{"compound": "Ta2WS5Se", "space_group": "Cm", "system": "sulfur-site tellurium (Te_{S}) (site 3 of 3), site fraction 1/20", "method": "r2SCAN+SOC", "remark": "doubtful: it includes the strain energy of another functional's geometry", "substitution energy [eV]": 1.34}
{"compound": "Mo3B2", "space_group": "P4/mbm", "system": "As substituting for Mo (6-fold site), 1 in 18", "method": "PBEsol", "substitution energy [eV]": 3.14}
{"compound": "ScMnFe4", "space_group": "F-43m", "system": "iron-site aluminum (Al_{Fe}), site fraction 1/16", "method": "r2SCAN+rVV10", "substitution energy [eV]": -1.20}
{"compound": "Cu2Al3", "space_group": "P-3m1", "system": "Hf substituting for Al (11-fold site), 1 in 27", "method": "r2SCAN+SOC", "remark": "doubtful: it includes the strain energy of another functional's geometry", "substitution energy [eV]": 0.63}
{"compound": "TaNb2VN4", "space_group": "P-6m2", "system": "Ti substituting for V, 1 in 4", "method": "MS-PBEl", "remark": "doubtful: it includes the strain energy of another functional's geometry", "substitution energy [eV]": -0.87}
{"compound": "ScTa2Al4", "space_group": "I4/mmm", "system": "scandium-site cadmium (Cd_{Sc}), site fraction 1/4", "method": "r2SCAN-L", "remark": "doubtful: it includes the strain energy of another functional's geometry", "substitution energy [eV]": 2.62}
{"compound": "PdTe2 (palladium ditelluride)", "space_group": "P-3m1", "system": "palladium-site gallium (Ga_{Pd}), site fraction 1/9", "method": "PBEsol", "substitution energy [eV]": 0.74}
{"compound": "ordered ZnSn0.5Ge0.5As2", "space_group": "I-4", "system": "tin-site lead (Pb_{Sn}), site fraction 1/5", "method": "PBEsol", "substitution energy [eV]": 0.68}